Task: estimate the the RPA on formation and cohesion (on r²SCAN's orbitals) result for Bi2Po3 in R-3m.
Answer: cohesive energy E_coh from ACFDT-RPA 2.55 eV atom⁻¹ and E_f (RPA) -0.191 eV atom⁻¹

Q: What does the RPA on formation and cohesion (on r²SCAN's orbitals) give for CaMg4Pd2 in P42/mnm?
A: The cohesive energy E_coh from ACFDT-RPA is 2.48 eV atom⁻¹ and the E_f (RPA) is -0.46 eV atom⁻¹.

Task: estimate the the RPA on formation and cohesion (on r²SCAN's orbitals) result for cyclododecasulfur (S).
Answer: cohesive energy E_coh from ACFDT-RPA 2.71 eV atom⁻¹ and E_f (RPA) 0.03 eV atom⁻¹
Measurements on S (Fddd) find a cohesive energy of 276.98 kJ/mol, or 2.8707 eV per atom (atomisation enthalpy from standard state). Measurements on S (monoclinic, P21/c) find a formation enthalpy of 0.29 kJ/mol (298 K, relative to rhombic S).

Q: What does the RPA on formation and cohesion (on r²SCAN's orbitals) give for Sr3ZnSb2O9 in P-3m1?
A: The cohesive energy E_coh from ACFDT-RPA is 4.58 eV atom⁻¹ and the E_f (RPA) is -2.36 eV atom⁻¹.

Task: estimate the the RPA on formation and cohesion (on r²SCAN's orbitals) result for Ba2SrC3O9 in P6_3mc.
Answer: cohesive energy E_coh from ACFDT-RPA 5.66 eV atom⁻¹ and E_f (RPA) -2.43 eV atom⁻¹

Q: What does the RPA on formation and cohesion (on r²SCAN's orbitals) give for Ta3TiC4 in Pm-3m?
A: The cohesive energy E_coh from ACFDT-RPA is 7.98 eV atom⁻¹.

Task: estimate the the RPA on formation and cohesion (on r²SCAN's orbitals) result for Ba2H3I in P-3m1.
Answer: cohesive energy E_coh from ACFDT-RPA 3.00 eV atom⁻¹ and E_f (RPA) -1.05 eV atom⁻¹

Q: What does the RPA on formation and cohesion (on r²SCAN's orbitals) give for YCu4In in F-43m?
A: The cohesive energy E_coh from ACFDT-RPA is 3.62 eV atom⁻¹.

Q: What does the RPA on formation and cohesion (on r²SCAN's orbitals) give for SnTe in Pnma?
A: The cohesive energy E_coh from ACFDT-RPA is 3.06 eV atom⁻¹.
Experiment gives SnTe (Fm-3m) a cohesive energy of 568 kJ/mol (heats of formation).

Q: What does the RPA on formation and cohesion (on r²SCAN's orbitals) give for Co7Zn in P-6m2?
A: The cohesive energy E_coh from ACFDT-RPA is 3.79 eV atom⁻¹.

Task: estimate the the RPA on formation and cohesion (on r²SCAN's orbitals) result for Bi2TlNa in P4/mmm.
Answer: cohesive energy E_coh from ACFDT-RPA 2.27 eV atom⁻¹ and E_f (RPA) -0.20 eV atom⁻¹

Q: What does the RPA on formation and cohesion (on r²SCAN's orbitals) give for SnF4 in I4/mmm?
A: The cohesive energy E_coh from ACFDT-RPA is 3.77 eV atom⁻¹.
Experimentally, it has a cohesive energy of 3.69 eV per atom (heats of formation).

Q: What does the RPA on formation and cohesion (on r²SCAN's orbitals) give for Al2Mg3Se6 in R3?
A: The cohesive energy E_coh from ACFDT-RPA is 3.55 eV atom⁻¹ and the E_f (RPA) is -1.30 eV atom⁻¹.

Q: What does the RPA on formation and cohesion (on r²SCAN's orbitals) give for Al2SnO5 in Cmcm?
A: The cohesive energy E_coh from ACFDT-RPA is 5.52 eV atom⁻¹.

Task: estimate the the RPA on formation and cohesion (on r²SCAN's orbitals) result for SrSi6N8 in Imm2.
Answer: cohesive energy E_coh from ACFDT-RPA 5.65 eV atom⁻¹ and E_f (RPA) -1.22 eV atom⁻¹

Task: estimate the the RPA on formation and cohesion (on r²SCAN's orbitals) result for Ti3S in Cmcm.
Answer: cohesive energy E_coh from ACFDT-RPA 4.98 eV atom⁻¹

Task: estimate the the RPA on formation and cohesion (on r²SCAN's orbitals) result for AlOs5Ti4 in P4/mmm.
Answer: cohesive energy E_coh from ACFDT-RPA 7.14 eV atom⁻¹

Q: What does the RPA on formation and cohesion (on r²SCAN's orbitals) give for LiBiF4 in I41/a?
A: The cohesive energy E_coh from ACFDT-RPA is 3.85 eV atom⁻¹ and the E_f (RPA) is -2.705 eV atom⁻¹.

Q: What does the RPA on formation and cohesion (on r²SCAN's orbitals) give for Ba4AsBr5 in Immm?
A: The cohesive energy E_coh from ACFDT-RPA is 3.83 eV atom⁻¹ and the E_f (RPA) is -2.25 eV atom⁻¹.

Task: estimate the the RPA on formation and cohesion (on r²SCAN's orbitals) result for Sc6O5 in C2/m.
Answer: cohesive energy E_coh from ACFDT-RPA 6.05 eV atom⁻¹ and E_f (RPA) -2.79 eV atom⁻¹

Task: estimate the the RPA on formation and cohesion (on r²SCAN's orbitals) result for Sr3B2S6 in C2/c.
Answer: cohesive energy E_coh from ACFDT-RPA 4.56 eV atom⁻¹ and E_f (RPA) -1.64 eV atom⁻¹

Q: What does the RPA on formation and cohesion (on r²SCAN's orbitals) give for SiAs4Se8 in F-43m?
A: The cohesive energy E_coh from ACFDT-RPA is 2.83 eV atom⁻¹ and the E_f (RPA) is -0.16 eV atom⁻¹.

Task: estimate the the RPA on formation and cohesion (on r²SCAN's orbitals) result for SrH4P2O4 in C2/c.
Answer: cohesive energy E_coh from ACFDT-RPA 4.11 eV atom⁻¹ and E_f (RPA) -1.62 eV atom⁻¹

Task: estimate the the RPA on formation and cohesion (on r²SCAN's orbitals) result for L12 Rh3Ta in Pm-3m.
Answer: cohesive energy E_coh from ACFDT-RPA 6.87 eV atom⁻¹ and E_f (RPA) -0.618 eV atom⁻¹